Calculated properties

Within DFT-PBEsol, B3N2P in Cm is found to have a calculated widest gap near the Fermi level of 1.000 eV and a calculated gap between filled and empty levels of 1.000 eV.
Within DFT-PBEsol, InGaSbAs (11-20) in P3m1 (6.4 Å thick layer) is found to have an ionization energy of 4.95 eV.